CH3OH adsorbed on Mo(110) precovered with 6.2 O per nm², 1.12 nm² cell by rev-vdW-DF2 -> shortest O-Mo distance (adsorbate O, surface Mo) 2.29 Å, C-H bond length of the adsorbed species 1.10 Å, C-O bond length of the adsorbed species 1.45 Å, O-H bond length of the adsorbed species 0.99 Å